## rock-salt scandium monophosphide
r2SCAN+rVV10 results
mass per unit volume: 3.38 g/cm3
E_compound − E_competing phases: -274 meV atom⁻¹
cohesive energy per atom: 5.59 eV per atom
N(EF): 0.10 per eV per atom
experiment: density 3.28 g/cm³ (X-ray), cohesive energy 1062 kJ/mol (heats of formation)

## hexagonal SnAuSb in No. 194
HSE06, intrinsic part, bands filled at 300 K results
HSE06 SHC: 206 ħ/e S/cm
SHC for spin along the spin-current direction (HSE06): 107 ħ/e S/cm

## niningerite (magnesium monosulfide)
r2SCAN+rVV10 results
formation energy: -1.70 eV per atom
experiment: formation enthalpy -346 kJ/mol (298.15 K)

## tetragonal Ba₂TlNaTe₄ in No. 121
r2SCAN+rVV10 results
formation energy: -1.30 eV per atom

## monoclinic lithium cadmium vanadate in No. 7
DFT (r2SCAN) results
formation energy: -2.17 eV per atom

## rhombohedral Re₂Y₂I in No. 166
r2SCAN+rVV10 results
mass per unit volume: 8.61 g/cm3
E_compound − E_competing phases: 43 meV atom⁻¹
cohesive energy per atom: 5.76 eV per atom
N(EF): 0.33 per eV per atom

## trigonal Hg₂Au₂LaRb in No. 164
DFT (r2SCAN) results
mass per unit volume: 9.42 g/cm3
E_compound − E_competing phases: 52 meV atom⁻¹
cohesive energy per atom: 2.61 eV per atom
N(EF): 0.68 per eV per atom

## tetragonal Pd₂SrAs₂ in No. 139
DFT (r2SCAN) results
electrical resistivity of a square nanowire 8 nm wide at 300 K (r2SCAN): 30.5 micro-ohm cm

## trigonal In₄SrBaP₄ in No. 164, temperature: 300
Boltzmann equation in PET-OMAD (on a structure that the potential relaxed and DFT didn't) results
mean LTC at 300 K (phonon Boltzmann equation, machine-learned force field): 5.30 W/(m K)
phonon thermal conductivity in the direction of highest conductivity at 300 K from Boltzmann transport calculations with an ML potential: 6.00 W/(m K)
MLIP-BTE phonon thermal conductivity at 300 K, minimised over all directions: 4.00 W/(m K)
κL,max/κL,min at 300 K (MLIP, BTE): 1.50
direction-averaged LTC in the isotopically pure limit at 300 K (MLP-based phonon BTE): 5.30 W/(m K)
mean frequency-normalised phonon linewidth at 300 K from MLIP-based Boltzmann transport: 1.4 %

## inverse perovskite InSc₃N
DFT (r2SCAN) results
formation energy: -1.27 eV per atom

## rhombohedral TlAsTe₂ in No. 166
r2SCAN with spin-orbit coupling results
Eg (r2SCAN+SOC): 0.20 eV

## tetragonal AgYS₂ in No. 109
r2SCAN+rVV10 results
wavenumber of the softest optical phonon: 6 cm⁻¹
max. Gamma-point phonon frequency (incl. LO/TO splitting): 351 cm⁻¹
vibrational frequency of silver moving in phase with its own copies: 50 cm⁻¹